First-principles data

compound & space group & case & method & remark & result \\
\hline
TiFe$_4$Ir & F$\bar{4}$3m & +2.4% axial strain in the [001] direction & PBEsol & - & density of electronic states g(E) within roughly 0.2 eV on either side of the Fermi level 1.206 states/eV per atom; near-E$_F$ spin polarization -14.90 %; maximum spin magnetic moment on a single atom 1.722 μB; orbital moment of the most magnetic element 0.085 μB; strain-induced change in total energy 4.480 meV atom⁻¹; tension-positive uniaxial stress 5.141 GPa \\
AgCuPS$_4$ & I$\bar{4}$ & (001) in-plane biaxial strain of +1.5%, no out-of-plane cell relaxation & r²SCAN & doubtful: the average over energy may be far from the value at the Fermi level itself, and can even change the other way & density of electronic states g(E) within roughly 0.2 eV on either side of the Fermi level 0.638 states/eV per atom \\
Ta$_2$In$_2$C & R$\bar{3}$m & at the lattice parameters of Zr$_2$In$_2$C & PBEsol & - & density of electronic states g(E) within roughly 0.2 eV on either side of the Fermi level 0.410 states/eV per atom \\
Ba2Cd2Sb2O & I4/mmm & - & PBEsol & - & density of electronic states g(E) within roughly 0.2 eV on either side of the Fermi level 0.252 states/eV per atom \\
NbMoTe$_4$ & Amm2 & +1.6% axial strain in the [100] direction & r2SCAN+rVV10 & - & density of electronic states g(E) within roughly 0.2 eV on either side of the Fermi level 0.520 states/eV per atom; strain-induced change in total energy 2.076 meV atom⁻¹; tension-positive uniaxial stress 1.596 GPa \\
RuPt$_2$AgCu$_4$ & R$\bar{3}$m & - & r²SCAN & - & density of electronic states g(E) within roughly 0.2 eV on either side of the Fermi level 0.495 states/eV per atom; near-E$_F$ spin polarization -55.82 %; maximum spin magnetic moment on a single atom 1.724 μB \\
Gd$_2$MoO$_2$ & I4/mmm & -1% axial strain in the [001] direction & r2SCAN-L & - & density of electronic states g(E) within roughly 0.2 eV on either side of the Fermi level 0.334 states/eV per atom; near-E$_F$ spin polarization -55.72 %; maximum spin magnetic moment on a single atom 6.758 μB \\
FeCo$_3$N & Pm$\bar{3}$m & +1.2% axial strain in the [110] direction & PBEsol & - & density of electronic states g(E) within roughly 0.2 eV on either side of the Fermi level 0.807 states/eV per atom; near-E$_F$ spin polarization -68.74 %; maximum spin magnetic moment on a single atom 3.039 μB; magnetocrystalline anisotropy energy E$_{MCA}$ (positive favors an easy axis) 0.005 meV atom⁻¹; E$_{MCA}$/V (easy axis positive) 0.077 MJ/m³; orbital moment of the most magnetic element 0.079 μB \\
H-phase Ti$_2$AlN & - & -1.6% axial strain in the [0001] direction & PBEsol & - & density of electronic states g(E) within roughly 0.2 eV on either side of the Fermi level 0.455 states/eV per atom; strain-induced change in total energy 2.589 meV atom⁻¹; tension-positive uniaxial stress -4.184 GPa \\
Ta4Sb2AsP & P-3m1 & - & HSE06 & - & density of electronic states g(E) within roughly 0.2 eV on either side of the Fermi level 0.332 states/eV per atom \\
NpAsTe & P4/nmm & +3% axial strain in the [001] direction & r2SCAN+SOC & - & density of electronic states g(E) within roughly 0.2 eV on either side of the Fermi level 0.946 states/eV per atom; maximum spin magnetic moment on a single atom 3.478 μB; maximum absolute site-resolved orbital moment m$_{orb}$ 2.098 μB \\
NiCuAl$_2$ & Imm2 & - & LDA & - & density of electronic states g(E) within roughly 0.2 eV on either side of the Fermi level 0.384 states/eV per atom; mean magnitude of the group velocity on the Fermi surface 6.537 10⁵ m/s \\
Pt$_3$In & I4/mmm & - & MN15-L & - & density of electronic states g(E) within roughly 0.2 eV on either side of the Fermi level 0.715 states/eV per atom; mean magnitude of the group velocity on the Fermi surface 4.180 10⁵ m/s \\
CuPtAgAl & F$\bar{4}$3m & - & HSE06 & - & density of electronic states g(E) within roughly 0.2 eV on either side of the Fermi level 0.263 states/eV per atom; mean magnitude of the group velocity on the Fermi surface 13.07 10⁵ m/s \\
In$_4$Cd$_3$ & R$\bar{3}$m & - & optB88-vdW & - & density of electronic states g(E) within roughly 0.2 eV on either side of the Fermi level 0.459 states/eV per atom \\
V2NiRh & Cmcm & +3% uniaxial strain along [100] & r²SCAN & - & density of electronic states g(E) within roughly 0.2 eV on either side of the Fermi level 1.028 states/eV per atom; strain-induced change in total energy 4.187 meV atom⁻¹; tension-positive uniaxial stress 3.484 GPa \\